DFT results

* zinc telluride (ZnTe), point defect $\mathrm{Cr_{i}}$: DD-RSH-CAM (remark: the guest may have taken a host atom's site) nearest-neighbour distance d$_{NN}$ of Cr (neighbour: Zn), charge 0 2.52 Å